A 2D form of γ-GaSe (thickness of 3 layers) was studied in r²SCAN+D4, where its electron effective mass equals 0.15 mₑ. Within PBEsol, a 2D form of trigonal WSSe [No. 164] (1-layer) (remark: doubtful) is found to have an electron effective mass of 0.60 mₑ. Ti2Pt2GeSi [R3m] was studied in PBEsol, where its electron effective mass equals 0.54 mₑ. Within WC, cubic TiSnSr2O6 [No. 225] (remark: doubtful) is found to have an electron effective mass of 0.78 mₑ. Within non-SCC DFTB+LJ (tight binding), a 2D form of r-BN (thickness of 2 layers) is found to have an electron effective mass of 0.53 mₑ. rhombohedral AlIn3O6 [No. 146] was studied in PBE, where its electron effective mass equals 0.21 mₑ. Within LDA, trigonal InAl2B3N6 [No. 157] is found to have an electron effective mass of 0.61 mₑ. Within PBE+D3(BJ), a sheet of Sb2Se2Te [R-3m] (1 layer) is found to have an electron effective mass of 0.10 mₑ. Cd8Zn4Se3S5Te4 [P1] was studied in r²SCAN, where its electron effective mass equals 0.13 mₑ. Rb2ZnNiCl6 [P-3m1] was studied in LDA (remark: doubtful), where its electron effective mass equals 2.35 mₑ. trigonal AgScP2S6 [No. 163] was studied in LDA, where its electron effective mass equals 2.74 mₑ. A 2D form of P-AuBr (1-layer) was studied in vdW-DF-cx, where its electron effective mass equals 1.51 mₑ. triclinic Ti2ZrSi3O12 [No. 1] was studied in PBE (remark: doubtful), where its electron effective mass equals 6.88 mₑ. Within SCAN, ScGaIn2O6 [R3] is found to have an electron effective mass of 0.30 mₑ. Within PBE, monoclinic HfSSe [No. 8] (remark: doubtful) is found to have an electron effective mass of 0.53 mₑ. Within PBE, tetragonal Cu2BaO2 [No. 141] is found to have an electron effective mass of 0.37 mₑ. Within PBEsol, SnGeSi2O8 [P-1] is found to have an electron effective mass of 0.31 mₑ. AlInO3 [R3c] was studied in PBEsol, where its electron effective mass equals 0.29 mₑ. Within PBE, Ba4Zn3CdO4Se4 [Pm] is found to have an electron effective mass of 0.32 mₑ. rhombohedral ZnPbSeTe [No. 160] was studied in PBE+D3(BJ), where its electron effective mass equals 0.28 mₑ. orthorhombic SnHfS4 [No. 74] was studied in PBE, where its electron effective mass equals 0.19 mₑ. A 2D form of monoclinic Bi2Sb2SeTe5 [No. 6] (thickness of 2 layers) was studied in PBE+D3(BJ), where its electron effective mass equals 0.09 mₑ. orthorhombic Al2In3As5 [No. 44] was studied in LDA, where its electron effective mass equals 0.03 mₑ. Within optB88-vdW, a sheet of PtS2 [P-3m1] (1 layer) is found to have an electron effective mass of 0.39 mₑ. orthorhombic KCs3P2O6F2 [No. 31] was studied in LAK, where its electron effective mass equals 0.46 mₑ. triclinic InAlSc2Ga4O12 [No. 1] was studied in PBEsol, where its electron effective mass equals 0.31 mₑ. A 2D form of 3R-WS2 [No. 160] (thickness of 3 layers) was studied in LDA (VWN), where its electron effective mass equals 0.63 mₑ. orthorhombic Al2GaSbAs2 [No. 22] was studied in r²SCAN, where its electron effective mass equals 0.09 mₑ. hexagonal Pb2RbAsBr2 [No. 187] was studied in r²SCAN+rVV10, where its electron effective mass equals 0.17 mₑ. Within PBEsol, cubic NbTaLi2O6 [No. 225] (remark: doubtful) is found to have an electron effective mass of 0.39 mₑ. Within PBE, cubic ScKRbCsH6 [No. 216] is found to have an electron effective mass of 0.84 mₑ. Within r²SCAN+D3(BJ), trigonal CuNaCl2 [No. 156] is found to have an electron effective mass of 0.35 mₑ.